Simulation summary

Within GGA-PBEsol, ordered W1.5Mo0.5CuCo5 (P4/mmm) (under 2.5 GPa) (remark: doubtful: a reported test of magnetic order or of stability may not show what is said of it) is found to have a magnetic moment of 0.1 μB per atom.
Within r²SCAN, Sc2Se3 (Fddd) (+3% strain along [001], no Poisson relaxation) is found to have a mean distance to the nearest neighbour of 2.699 Å, a shortest distance from Se to its first shell of neighbours of 2.689 Å and a longest distance from Se to its first shell of neighbours of 2.789 Å.